First-principles data

When a surface Ru atom (bonded to 6 Al and 4 Ru, and to 2 Cl of the adsorbate; 0.2 Å above the adsorbate-free surface's top heavy atom) beside reacted WCl6 (split into Cl4W (on Al and Ru) and 2 × Cl (on Al and Ru)) on clean RuAl(110) (adsorbed at a surface density of 1.00 × 10¹⁴ per cm²) is calculated with PBEsol ΔSCF on r2SCAN+rVV10 geometries (remark: its lab check passed, but had no case like this; other products may be lower), the core-level Ru 3d5/2 binding-energy shift (relative to the substrate's own line) is 0.20 eV. We ran PBEsol on the O adatom on the (111) surface of Cu [#225] (O in a mid-terrace hcp site on unreconstructed vicinal (332), coordinated to 3 terrace Cu, close-packed B-type steps (triangular microfacet), terrace width 11.7 Å, one O per 7.6 Å of step) (remark: not checked against measurements) and found that its energy relative to its best terrace site is 0.09 eV. We ran transition-state theory on rev-vdW-DF2//r2SCAN+rVV10 on the reaction Hf(NMe2)4 → Hf(NMe2)3* + NMe2* (Hf(NMe2)4 = tetrakis(dimethylamido)hafnium) at a full inhibitor layer of 1-hexyne (bound by BuCCH → C6H9* + ½ H2; 6.3 per nm²), less one molecule per cell, on clean Ru(0001) (1.57 nm² periodic slab, gas held at 10 Pa) (remark: not checked against measurements; from a constrained structure, not a true saddle; with estimated vibrations) and found that its log10 of the rate constant of the reaction from the adsorbed state in s⁻¹ (250 °C) is -50.0. When atomic O adsorbed on Mo(110) precovered with 6.2 Br per nm² (1.12 nm² cell) is calculated with rev-vdW-DF2, the net Bader charge on the adsorbate is -1.07 e, the work function change on adsorption is 0.09 eV and the highest harmonic wavenumber of the adsorbate is 492 cm-1. When the gas-phase dissociative electron attachment e⁻ + TiCl2(OtBu) → TiCl2 + OtBu⁻ is calculated with B2GP-PLYP-D3(BJ)//ωB97X-D3(BJ) (remark: not checked against measurements), the thermochemical threshold energy at 0 K is 2.99 eV. When the aqueous conversion of [Ce(C4H4O6)(H2O)6]²⁺ (square antiprismatic, singlet, ligand bound by 1 alcohol O and 1 carboxyl O, protonated at alcohol O and carboxyl O) to [Ce(C4H4O6)(H2O)6]²⁺ (capped square antiprismatic, singlet, ligand bound by 1 alcohol O, 1 alcohol OH and 1 carboxyl O, protonated at carboxyl O and coordinated alcohol O) (ligand, in any protonation state: L-tartrate) is calculated with ωB97M-V/SMD//B3LYP-D4 with no outer waters (remark: not checked against measurements), the standard Gibbs energy change at 25 °C is 6.9 kJ/mol. When one adsorbed Al atom at an A-type step (square microfacet) of Al(111) with an alternating Al–Si step edge is calculated with transition-state theory on PBEsol with r2SCAN+rVV10's prefactor (remark: the same calculation in r2SCAN+rVV10 missed its lab check on barriers; the adatom is metastable, as it's lower once it enters or rearranges the surface; the added element's arrangement is assumed; only a scale, as the barrier is under 3 kT), the rate per path of hopping on the terrace (25 °C) is 4.4e+11 s⁻¹, the rate per path of hopping on the terrace (100 °C) is 6.5e+11 s⁻¹, the rate per path of hopping on the terrace (250 °C) is 1e+12 s⁻¹ and the rate per path of hopping on the terrace (400 °C) is 1.3e+12 s⁻¹. When a Ni interstitial defect in 3C-SiC [#216] (uncharged) is calculated with r2SCAN + T-matrix and Boltzmann transport (remark: this method missed its lab check; may not be converged in the phonon mesh), the threshold defect concentration (lowering the lattice thermal conductivity at 300 K by 10%) is 2.9e+18 cm⁻³ and the threshold defect concentration (lowering the lattice thermal conductivity at 300 K by 50%) is 8.3e+19 cm⁻³. When the gas-phase dissociative ionization e⁻ + Ta(NtBu)Cl3 → TaCl3 + NtBu⁺ (rearranged) + 2 e⁻ is calculated with PBE0-D3(BJ)//ωB97X-D3(BJ) (remark: not checked against measurements; a ground state's spin is unsure), the thermochemical threshold energy at 0 K is 12.10 eV. We ran RPBE//rev-vdW-DF2 on Al(Me-amd)I2* on mixed Al/Co-terminated CoAl(110) (Me-amd: N,N'-dimethylacetamidinate) (remark: the same calculation in rev-vdW-DF2 missed its lab check on binding energies; an adsorbate has partly split) and found that its harmonic free energy of adsorption at 10 Pa (200 °C) is -0.27 eV, its harmonic free energy of adsorption at 10 Pa (300 °C) is 0.02 eV and its harmonic free energy of adsorption at 10 Pa (400 °C) is 0.31 eV. We ran RPBE//rev-vdW-DF2 on the elementary step MoO2Br2(ads) + H(ads) → MoO2Br(ads) + HBr(ads) on the Si-terminated (110) surface of Mo3Si (remark: only an estimate, as no saddle converged) and found that its activation barrier from the separately adsorbed reactants is 1.19 eV. When the gas-phase dissociative ionization e⁻ + SH(OMe) → SH + OCH3⁺ (rearranged) + 2 e⁻ is calculated with ωB97M-V//ωB97X-D3(BJ) (remark: not checked against measurements), the thermochemical threshold energy at 0 K is 9.71 eV. When a Cl atom (bonded to Ge of the surface) of reacted HCl (split into Cl (on Ge) and H (on Ge)) on bare (100)-oriented germanium surface with asymmetric dimers in a primitive (2×2) pattern (adsorbed at a surface density of 0.78 × 10¹⁴ per cm²) is calculated with r2SCAN ΔSCF on r2SCAN+rVV10 geometries (remark: other products may be lower), the core-level Cl 2p3/2 binding energy (from the vacuum level of the adsorbate-free surface, calibrated to one measured line) is 203.09 eV. When an O atom (bonded to 2 In and 1 Ga at 1.99 to 2.11 Å) in a-InGaZnO (In:Ga:Zn = 2:1:2) (quenched, defect-free, sample ID 4) is calculated with r²SCAN (remark: such values missed their lab check; a learned potential made the glass), the quadrupole coupling C_Q of ¹⁷O is 5.91 MHz and the field-gradient asymmetry η is 0.28. We ran PBEsol ΔSCF on r2SCAN+rVV10 geometries on a C atom (in C5H9O2; bonded to 2 O and C) of reacted tBuCOOH (split into C5H9O2 (on Hf) and H (on O)) on amorphous HfO2 bearing 6.7 OH groups per square nanometer (adsorbed at a surface density of 0.84 × 10¹⁴ per cm²) (remark: its lab check passed, but had no case like this; one small patch, and a learned potential made the glass; other products may be lower; less sure, as electrons probably drifted into a level that the hole pulls down) and found that its core-level C 1s binding energy (from the vacuum level of the adsorbate-free surface, calibrated to one measured line) is 292.65 eV. When a surface Zn atom (bonded to 4 O; 0.8 Å below the adsorbate-free surface's top heavy atom) beside intact adsorbed MgCp2 on amorphous InGaZnO4 bearing 6.9 OH groups per square nanometer (adsorbed at a surface density of 0.86 × 10¹⁴ per cm²) is calculated with r2SCAN ΔSCF on r2SCAN+rVV10 geometries (remark: its lab check passed, but had no case like this; one small patch, and a learned potential made the glass; the surface is metastable, as it has a lower form; partly dissociated, with a bond stretched by over 18%; its calibration, in a metal, may not carry over; a bond of the surface opens), the core-level Zn 2p3/2 binding energy (from the vacuum level of the adsorbate-free surface, calibrated to one measured line) is 1026.19 eV. When trisilylamine adsorbed on hydroxylated monoclinic ZrO2(-111), with 4.5 bridging OH per nm² (coverage 0.75 per nm², intact) is calculated with RPBE-D3//r2SCAN+rVV10 (remark: not checked against measurements), the adsorption energy (negative if bound) is -1.03 eV. We ran PBEsol ΔSCF on r2SCAN+rVV10 geometries on an N atom (in C10H24MoN3; bonded to 2 C and Mo) of the adsorbed product of the step Si-H* + Mo(NtBu)2(NMe2)2 → Si-Mo(NtBu)2(NMe2)* + HNMe2 on Si(100)-(2×1), with one H on each dimer atom (coverage 0.85 per nm²) (remark: not checked against measurements; the product may have lower forms) and found that its core-level N 1s binding-energy shift (relative to N bonded to 2 C and Mo in gaseous Mo(NtBu)2(NMe2)2) is 0.13 eV. When Hf on Ge's site in alpha-GeTe [R3m] is calculated with HSE06 (remark: a further charge may be stable; this method missed its lab check), the highest stable charge is 2 e and the lowest stable charge is 0.00 e. We ran transition-state theory on r2SCAN+rVV10 on the reaction MoOF5* + H2 → MoHOF4* + HF on amorphous Al2O3 with 7.2 OH per nm², carrying the product of MoF6 → MoF5* + F* (with one of the surface's O pulled off it and onto the Mo in the product's settled form, so that the unit has no bond to the surface) (1.11 nm² cell, gas at 10 Pa) (remark: not checked against measurements; one patch of a glass that a learned potential made; the precursor's own reaction is doubtful; the slab has a lower form) and found that its log10 of the rate constant of desorption of the gaseous product in s⁻¹ (250 °C) is 11.2 and its log10 of the reaction probability per collision (250 °C) is -17.9. When the gas-phase reaction FeCp(SiH3)(CO)2 → FeCp(SiH3)(CO) + CO is calculated with PBE0-D3(BJ) (remark: this method missed its lab check; a ground state's spin is unsure), the bond dissociation enthalpy at 298 K is 183.6 kJ/mol and the reaction entropy at 298 K and 1 bar is 190 J/(mol K). We ran HSE06 on r2SCAN+rVV10 geometries on polar orthorhombic (Pca21) ZrO2 with Be on 3.12% of the cation sites and compensating vacancies on 1.56% of the O sites ((111) film at 0% biaxial strain, one quasi-random Zr31BeO63 cell) (remark: not checked against measurements) and found that its computed band gap (counting any defect levels) is 5.14 eV. When the gas-phase dissociation Ta(O)H(OiPr)2 → TaO(OiPr)2 + H is calculated with r2SCAN-D4//ωB97X-D3(BJ) (remark: not checked against measurements), the bond dissociation energy at 0 K is 3.41 eV. We ran transition-state theory on CCSD(T)//PBE0-D3(BJ) with Lindemann falloff on the gas-phase reaction CH3CH(CH3)OH → CH3CHCH2 + H2O (remark: the same calculation in ωB97M-V missed its lab check on main-group rates) and found that its log10 of the rate constant in s⁻¹ (300 °C, in 100 Pa of N2) is -11.6.